Calculated properties

| Crystal | Space group | Method | Result |
|---|---|---|---|
| Y6RuIn2 | Pmm2, no. 25 | r²SCAN | average Bader charge of Y 1.28 e; average Bader charge of Ru -3.20 e; average Bader charge of In -2.25 e |
| SrAcTcN4 | P21/m, no. 11 | r²SCAN | average Bader charge of Sr 1.59 e; average Bader charge of Ac 2.10 e; average Bader charge of Tc 1.86 e; average Bader charge of N -1.39 e |
| C15H16N2O3 | P-1, no. 2 | r²SCAN+rVV10 | average Bader charge of C 0.34 e; average Bader charge of H 0.07 e; average Bader charge of O -1.23 e; average Bader charge of N -1.32 e |
| Ca3GaN | Pm-3m, no. 221 | r²SCAN | average Bader charge of Ca 1.35 e; average Bader charge of Ga -1.98 e; average Bader charge of N -2.06 e |